r2SCAN+rVV10 gives a neutral vacant S site (Va_S) (site 7 of 9) in Ta2W3S9Se (R3m, No. 160) (cell size N_atoms = 45) a density of states within about 0.4 eV of the Fermi level of 0.233 states/eV per atom.

DFT-r2SCAN gives the (110) surface of Hf2ZnIn (P4/mmm) (8.5 Å film) a surface energy of 1.56 J/m².

EAM (force field) predicts that the Ti-Cu-Pt compound Ti2CuPt2 (Fmm2, No. 42) has a volume of 15.0 Å³ per atom.

DFT-PBEsol gives a neutral vacant S site (Va_S) in Cs2Al2P2S (C2/m, No. 12) (35-atom cell, μ_i = μ_i(pure element)) a formation energy of 3.34 eV.

DFT-r2SCAN predicts that copper disulphide(10-10) (R-3m, No. 166) (8.4-Å-thick slab) has a mean distance to the nearest neighbour of 2.121 Å, a distance between the film's outermost nuclei of 9.340 Å and a shortest distance between two atoms of 1.979 Å.

DFT-r2SCAN predicts that a neutral vacant Si site (Va_Si) (next to 4 Ge, 1 Mo, 1 Si and 4 W) in ordered W0.75Mo0.25Ge0.5Si1.5 (Pm, No. 6) (cell size N_atoms = 24) has a density of states within about 0.4 eV of the Fermi level of 0.358 states/eV per atom.

DFT-r2SCAN predicts that a neutral Ru vacancy (8-fold site) in Hf3Ru4Al (R-3m) (32-atom cell) has a mean outward shift of the defect site's first shell of neighbours of -0.024 Å and a largest shift of a host atom of 0.145 Å.

DFT-r2SCAN predicts that the (11-20) surface of Sr6Rh2Ag (P-31m) (11.0 Å film) has a surface energy of 0.61 J/m².

optPBE-vdW gives the (100) face of Ru-Co-Ni compound RuCo2Ni2 (C2/m, No. 12) (7.2-Å-thick slab) a work function of 5.07 eV.

HISS+SOC predicts that the (010) face of strontium platinum indium antimonide SrPt2InSb (P21/m, No. 11) (6.8-Å-thick slab) has a work function of 3.92 eV.

WC predicts that the Mg-Rh-Ag compound Mg3RhAg2 (P4/mmm, No. 123) (remark: doubtful: it includes the strain energy of another functional's geometry) has a formation energy of -0.34 eV per atom.

PET-MAD-S 1.6 (machine-learned potential) gives the (100) face of cadmium zinc sulfide CdZn2S3 (Imm2, No. 44) (5.8-Å-thick slab) a surface energy of 0.53 J/m².

EAM (force field) predicts that TiAlMo12 (P2/m) has a volume of 15.9 Å³ per atom.

DFT-PBEsol predicts that the Ta-In-Sn compound Ta6InSn (Pm-3, No. 200) has a volume of 18.2 Å³ per atom.

evGW0@PBEsol predicts that ordered In0.4Ga0.4Al0.2N (I-4m2, No. 119) has a calculated widest gap near the Fermi level of 1.481 eV and a calculated gap between filled and empty levels of 1.481 eV.

MS-PBEl gives Hf2Zr2SO5 (P1) (remark: doubtful: it includes the strain energy of another functional's geometry) an energy of mixing from HfZrS3 and HfZrO3 in the C2/m structure of 21.31 meV/atom.